Simulation summary

Calculations on antipolar orthorhombic (Pbca) Hf0.5Zr0.5O2 with Zn on 6.25% of the cation sites and W on 6.25% of the cation sites (stress-free, one quasi-random Hf14Zr14Zn2W2O64 cell) with r2SCAN+rVV10 yield a mean atomic charge of Zn from Bader analysis of 1.42 e, a mean atomic charge of Hf from Bader analysis of 2.73 e, a mean atomic charge of Zr from Bader analysis of 2.69 e, a mean atomic charge of W from Bader analysis of 3.14 e and a mean atomic charge of O from Bader analysis of -1.33 e.